Simulation summary

According to HSE06, a Va_O center in sinoite (disilicon dinitride oxide) (charge -1, spin 1/2, about C1 symmetry, nucleus: Si with 1 O at 1.63 Å and 3 N at 1.72 to 1.74 Å, 4.85 Å from the atom with the most spin) has a Voronoi spin population of the atom of 0.011 electrons, a net s-electron spin within the atom's projector augmented-wave sphere of 0.005 electrons and an integrated p spin density inside the atomic PAW sphere of 0.005 electrons.
At the DD-PBE0 on HSE06 geometries level, the N_i–N_C center in 4H-silicon carbide (4H polytype, charge +1, spin 1/2, on the quasi-cubic site of C, about Cs symmetry, nucleus: Si with 1 N at 1.72 Å and 3 C at 1.84 to 1.90 Å, 2.51 Å from the atom with the most spin) shows a Voronoi spin population of the atom of 0.022 electrons.
According to DD-PBE0 on HSE06 geometries, a H_i center in α-quartz germanium oxide [P3121, #152] (charge 0, spin 1/2, about C1 symmetry, nucleus: Ge with 3 O at 1.78 to 1.82 Å, with the most spin) (remark: this charge is never the stable one) has a Voronoi spin population of the atom of 0.487 electrons.
At the HSE06 level, a B_Si center in hafnon (hafnium orthosilicate) (charge +1, spin 1, about C2v symmetry, nucleus: Hf with 8 O at 2.11 to 2.28 Å, 3.99 Å from the atom with the most spin) (remark: a lower, rearranged state exists) shows a Voronoi spin population of the atom of 0.002 electrons and an atomic d spin population ρd (PAW sphere) of 0.002 electrons.